Simulation summary

Formula	Symmetry	Case	Functional	Remark	Result
V3W5	Im-3m	+0.75% biaxial strain in the (110) plane	PET-OMat-S (machine-learned potential)	-	E(ε) − E(0) 1.744 meV/atom; average in-plane stress (tensile positive) 2.423 GPa
AlBaHfIr	F-43m	-	PET-OMat-S (machine-learned potential)	-	wavenumber of the lowest-lying optical phonon at the Brillouin zone centre (negative if imaginary) 71.30 cm-1
Al4La	I4/mmm	-	PBEsol	doubtful	ab-plane unscreened plasma frequency 5.430 eV; intraband plasma frequency ωp (E ∥ c) 6.391 eV
CsO4Se	P-1	-	r2SCAN	-	static εr 5.6
Ag3Mg3Zn2	P-62m	-	LDA (VWN)	-	computed energy band gap 0.00 eV
IrNiW2	Pmm2	under uniaxial strain of +3% in the [100] direction	PET-OMat-S (machine-learned potential)	-	wavenumber of the lowest-lying optical phonon at the Brillouin zone centre (negative if imaginary) 77.93 cm-1
Na2S3ScSeY	Pm	-	r2SCAN+D3(BJ)	doubtful	electron effective mass m* 0.67 m_0
Ge2O7Ti2	C2/m	in the Ti2Si2O7 lattice	PBEsol+SOC	-	total magnetic moment per atom 0.18 Bohr magnetons per atom